Computed values

La3In2Al (P-3m1) / r2SCAN / Re(ε) at 633 nm -1.9 / imaginary part of the dielectric constant at a wavelength of 633 nm 20